Calculated properties

According to LDA, AgSnGaF6 (P3) has a CBM effective mass of 0.72 m0.
According to TM, Na3CrH6 (C2/m) (-1.5% biaxial strain in the (001) plane) (remark: doubtful) has a CBM effective mass of 3.83 m0.
At the GGA-PBEsol level, Mg2CuAlS4 (I-42m) shows a CBM effective mass of 0.22 m0.
According to LDA, Ca3Ti2O7 (Imm2) has a CBM effective mass of 1.04 m0.
According to optPBE-vdW, SiP2O6F2 (P-3) has a CBM effective mass of 0.56 m0.
According to r²SCAN, chalcopyrite LGSe has a CBM effective mass of 0.28 m0.
According to rev-vdW-DF2, C8H6N2O2Se4 (P-1) (+1.6% biaxial strain in the (100) plane, other dimensions held) (remark: doubtful) has a CBM effective mass of 0.72 m0.
According to GGA-PBEsol, CdMnTe2 (Cm) (+1% biaxial strain in the (001) plane) has a CBM effective mass of 1.22 m0.
Experiment gives Ar (solid, Fm-3m) at ambient pressure an electron mass of 0.5 m_e (from Wannier series of Xe impurity, impurity exciton spectra). At the r2SCAN+D3(BJ) level, argon (Ar) (Fm-3m) (at 4 GPa) shows a CBM effective mass of 0.48 m0.
According to r²SCAN, La2AlLuO6 (Pm) has a CBM effective mass of 0.55 m0.
According to r²SCAN, trilithium arsenate (Li3AsO4) (P-43n) (-1.5% biaxial strain in the (001) plane) has a CBM effective mass of 0.60 m0.
According to GGA-PBEsol, Pb3S2Br2 (C2/m) has a CBM effective mass of 0.30 m0.
According to MS0, ordered Ba0.25Sr0.5Ca0.25S (Cmmm) (-2% biaxial strain in the (001) plane) (remark: doubtful) has a CBM effective mass of 0.44 m0.
According to r2SCAN+rVV10, α-KrF2 (I4/mmm) (at 4 GPa) has a CBM effective mass of 0.89 m0.
According to GGA-PBEsol, silver thioarsenate (Ag3AsS4) (Pmn21) (at 1.5 GPa) has a CBM effective mass of 0.16 m0.
At the r²SCAN level, Li4OBr2 (I4/mmm) (+2% biaxial strain in the (110) plane) shows a CBM effective mass of 0.45 m0.
At the LDA level, C6H14Te5 (C2) (at 3 GPa) shows a CBM effective mass of 0.73 m0.
At the SCAN level, ordered BaZr0.5Hf0.5O3 (P4/mmm) shows a CBM effective mass of 0.52 m0.
At the vdW-DF-C09 level, Rb2CaSe2O8 (R-3m) (-1.5% biaxial strain in the (0001) plane) shows a CBM effective mass of 0.49 m0.
At the HSE06 level, ordered Li3As0.5Sb0.5 (P-6m2) shows a CBM effective mass of 0.28 m0.
At the LDA (VWN) level, NaHTe (P4/nmm) shows a CBM effective mass of 0.35 m0.
At the HSEsol level, LiFeBr2I2 (C2) (+1.5% biaxial strain in the (001) plane) shows a CBM effective mass of 7.83 m0.
Measurements on HgS (sphalerite, F-43m) at ambient pressure find an electron mass of 0.045 m_e. According to PBEsol+D3(BJ), cinnabar (mercuric sulfide) (P3221) (at 2 GPa) has a CBM effective mass of 0.68 m0.
According to r²SCAN, Rb3SbSeTe3 (R3m) has a CBM effective mass of 0.60 m0.
At the PBEsol+D3 level, CdIn4P4S (R3m) (+2% biaxial strain in the (0001) plane) shows a CBM effective mass of 0.04 m0.
According to SG4, ordered CdBe2Se1.5Te1.5 (P3m1) has a CBM effective mass of 0.16 m0.
According to r2SCAN+rVV10, SrGe2I6 (C2/m) has a CBM effective mass of 0.47 m0.
At the HSE06 level, thortveitite-type Mg2As2O7 (C2/m) (+2% uniaxial strain along [010]) shows a CBM effective mass of 0.41 m0.
At the HSEsol level, calcium thioaluminate (CaAl2S4) (I422) shows a CBM effective mass of 0.45 m0.
According to GGA-PBEsol, Ge2N2O (Cmc21) (+2.25% shear strain between [100] and [010]) has a CBM effective mass of 0.32 m0.
At the r²SCAN level, SrLi2Se2 (I41/amd) shows a CBM effective mass of 0.29 m0.
At the TASK level, PbMgS2 (Pmmn) shows a CBM effective mass of 0.45 m0.